CHNH2 adsorbed on Cu(111) was studied in rev-vdW-DF2 (remark: this method missed its lab check), where its energy of formation from CH4(g), NH3(g) and H2(g) equals 2.03 eV.
SiCH2CHCH2 adsorbed on Si-terminated MnP-type RhSi(011) (axes b < a < c) was studied in optB88-vdW//rev-vdW-DF2 (remark: the same calculation in rev-vdW-DF2 missed its lab check), where its energy of formation from CH4(g), SiH4(g) and H2(g) equals 1.68 eV.
Within HISS, H interstitial defect in the vicinity of the monoclinic HfO2(001)/a-SiO2 interface (1.6 Å into the amorphous SiO2 from interface 1, bonded to 1 O at charge +1, bonded to 1 Si at charge -1, Fermi level at the VBM of monoclinic HfO2, against H2 molecules) (remark: one site in one model; not checked against measurements) is found to have a formation energy (q = +1) of -4.84 eV.
interstitial O in amorphous InGaZnO4 of low density (4.75 g/cm³) (at a site where it rests at charge 0 as a peroxide ion, with O bonded to Zn at 2.01 Å, In at 2.25 Å, and O bonded to Ga at 1.90 Å, In at 2.27 Å, Fermi level at the conduction band minimum, against ½O2) was studied in HSE06 hybrid DFT (remark: a learned potential made the glass; not checked against measurements, and a related check on crystals missed; a single hole may be bound too weakly; one site in one model; includes a lasting rearrangement of the glass; a lower form of another sort isn't counted), where its defect formation energy, q = -1 equals 0.10 eV.
Within r²SCAN+rVV10//rev-vdW-DF2, PH adsorbed on the Si-terminated Mo5Si3(110) surface (remark: the same calculation in rev-vdW-DF2 missed its lab check; some starts fell apart, so it may be short-lived) is found to have an E_f (vs. PH3(g), H2(g)) of -1.29 eV.
Within rev-vdW-DF2, cyclo-[C(CH2CH3)(SiI)CHCHCHCH] on Si-terminated CoSi2(111) (remark: this method missed its lab check) is found to have a formation energy with CH4(g), SiH4(g), HI(g) and H2(g) as reference species of 4.98 eV.
H_i near the a-Al2O3/a-InGa3Zn2O8 interface (z = 2.4 Å into a-Al2O3 (z = 0 at interface 2), nearest bonded atoms 1 O at q = +1 and 2 Al at q = -1, εF = ε_VBM of a-InGa3Zn2O8, μ set by molecular H2) was studied in r2SCAN meta-GGA (remark: one site in one model; not checked against measurements), where its formation energy (q = +1) equals -2.52 eV, its formation energy (q = 0) equals 2.19 eV and its formation energy (q = -1) equals 3.73 eV.
Within optB88-vdW//rev-vdW-DF2, cyclo-[CH(SiI)CHCHCHCH] on Si-terminated NbSi2(10-12) (remark: the same calculation in rev-vdW-DF2 missed its lab check) is found to have a formation energy with HI(g), SiH4(g), CH4(g) and H2(g) as reference species of 3.74 eV.
CH3N(CH2)CH2/Pt(111) was studied in rev-vdW-DF2 (remark: this method missed its lab check), where its energy of formation from CH4(g), NH3(g) and H2(g) equals 1.81 eV.
AlClI3 adsorbed on the Al/Ir termination of IrAl(110) was studied in RPBE//rev-vdW-DF2 (remark: the same calculation in rev-vdW-DF2 missed its lab check; a bond is so stretched that an adsorbate may be little more than its pieces; some starts fell apart, so it may be short-lived), where its formation energy taking Al(s), HCl(g), HI(g) and H2(g) as the reference states equals -5.36 eV.
Within r²SCAN+rVV10//rev-vdW-DF2, C2H5 adsorbed on Al/Rh-terminated RhAl(110) (remark: the same calculation in rev-vdW-DF2 missed its lab check) is found to have an E_f (vs. CH4(g), H2(g)) of 1.39 eV.
CHCHCHCHC adsorbed on Ir(111) was studied in rev-vdW-DF2 (remark: this method missed its lab check), where its E_f (vs. CH4(g), H2(g)) equals 4.00 eV.
Within RPBE//rev-vdW-DF2, Ru(cyclo[CH2CHCHCHCHCH])(cymene) adsorbed on Ru(0001) (cymene: p-cymene) (remark: the same calculation in rev-vdW-DF2 missed its lab check) is found to have a formation energy (reference species: Ru(s), CH4(g), H2(g)) of 18.64 eV.
AlHCl adsorbed on the Al/Co termination of CoAl(110) was studied in optB88-vdW//rev-vdW-DF2 (remark: the same calculation in rev-vdW-DF2 missed its lab check), where its formation energy referenced to solid aluminum and HCl gas equals -3.25 eV.
cyclo-[CH2CH2CH2CH2CH] on Al-terminated RuAl(100) was studied in rev-vdW-DF2 (remark: this method missed its lab check), where its E_f (vs. CH4(g), H2(g)) equals 3.27 eV.
Within RPBE//rev-vdW-DF2, Co(CH3CH(CH3)NCHCNCH(CH3)CH3) adsorbed on Co/Si-terminated CoSi(100) (remark: the same calculation in rev-vdW-DF2 missed its lab check) is found to have a formation energy taking Co(s), CH4(g), NH3(g) and H2(g) as the reference states of 9.57 eV.
surface-bound SiF on IrSi (011) in the b < a < c axis setting, Si-terminated was studied in rev-vdW-DF2 (remark: this method missed its lab check), where its energy of formation from HF(g), SiH4(g) and H2(g) equals -2.17 eV.
Within HISS, interstitial Cl in a non-crystalline In-Ga-Zn mixed oxide (In:Ga:Zn = 1:1:4 by moles of metal) (site where the -1 charge state is a chloride anion, Cl coordinated to three Zn atoms at 2.49, 2.59 and 2.60 Å, EF at the conduction band edge, with respect to 1/2 Cl2) (remark: a learned potential made the glass; not checked against measurements; one site in one model) is found to have a defect formation energy, q = -1 of -1.34 eV.
a self-trapped-hole peroxide center with net charge +2 in amorphous In-Ga mixed oxide ([In]:[Ga] = 2:1) (within a few Å of a VBM O site (initial bond lengths: O–Ga 1.88 Å, O–In 2.09 and 2.55 Å), EF = E_CBM, vs. defect-free film) was studied in DD-PBE0 (remark: a learned potential made the glass; not checked against measurements, and a related check on crystals missed; one site in one model), where its defect formation energy, q = +2 equals 2.97 eV.
Within r2SCAN meta-GGA, a neutral Mo monovacancy (V_Mo) in Mo2C (molybdenum hemicarbide) (Pbcn, #60) (element-rich limits at μi = μi(pure element) or where a vacancy formation energy reaches zero, other compounds neglected) (remark: not checked against measurements) is found to have a formation energy under Mo-rich conditions of 2.52 eV and a formation energy under C-rich conditions of 2.27 eV.
Within rev-vdW-DF2, Mo(NH3)Br4 adsorbed on Mo/N-terminated β-Mo2N(001) (remark: this method missed its lab check) is found to have a formation energy taking Mo(s), HBr(g), NH3(g) and H2(g) as the reference states of -7.82 eV.
atomic Ti adsorbed on Si-terminated C54-TiSi2(111) was studied in optB88-vdW//rev-vdW-DF2 (remark: the same calculation in rev-vdW-DF2 missed its lab check), where its ΔEf (reference: Ti(s)) equals -0.22 eV.
Within RPBE//rev-vdW-DF2, Al(N(CH3)2)3F adsorbed on the Al-terminated Al3Ta(110) surface (remark: the same calculation in rev-vdW-DF2 missed its lab check) is found to have an E_form (ref. Al(s), CH4(g), NH3(g), HF(g), H2(g)) of 4.14 eV.
N_O in amorphous In-Ga-Zn-O (In:Ga:Zn = 2:1:1) (O site, original bond lengths 1.87 Å (Ga), 2.05 Å (In), 2.14 Å (In), Fermi energy at the CBM, relative to ½N2 and ½O2) was studied in HSE06 (relaxed in HSE06) (remark: a learned potential made the glass; not checked against measurements, and a related check on crystals missed; one site in one model), where its defect formation energy, q = +1 equals 5.91 eV, its defect formation energy, q = 0 equals 4.57 eV and its defect formation energy, q = -1 equals 4.16 eV.